First-principles data

Crystal	Theory	log₁₀ of the contact resistance-area product in Ω·cm²
S_Si in the film at the a-Ti0.50Si0.50/Si interface (wide sample 10, site 8, coordination: 5 Ti, 4 Si)	a tunnelling model on HSE06 + spin-orbit coupling	-8.95